According to hybrid DFT (HSE06), the titanium platinum silicide TiPtSi [F-43m] has a calculated E_g^dir of 2.727 eV.